[DFT-r2SCAN] CsFeGeO4 [Cc]: V/N = 18.2 Å^3/atom